Calculated properties

Within MACE-MPA-0+D3(BJ) (machine-learned potential), LiCaCoH6 (F-43m, cubic) is found to have a bulk modulus B of 53 GPa.
Within r2SCAN meta-GGA, Ru4FeIr4 (I4/mmm) (remark: doubtful) is found to have a bulk modulus B of 318 GPa.
Within DFT (PBEsol), Mg3HgSe4 (P-43m, cubic) is found to have a bulk modulus B of 48 GPa.
Within PET-MAD-S 1.6 (machine-learned potential), VMo3Ga2C2 (P3m1) is found to have a bulk modulus B of 171 GPa.
Within PET-MAD-S 1.6 (machine-learned potential), FrScSe2 (P6_3/mmc, hexagonal) is found to have a bulk modulus B of 40 GPa.
Within DFT (PBEsol), MgSc3In2 (P4/mmm) is found to have a bulk modulus B of 66 GPa.
Within PET-MAD-S 1.6 (machine-learned potential), Ga7AlP2Sb6 (R3m, rhombohedral) is found to have a bulk modulus B of 55 GPa.
Within MACE-MPA-0 (machine-learned potential), Y2NBi (P4/nmm, tetragonal) is found to have a bulk modulus B of 78 GPa.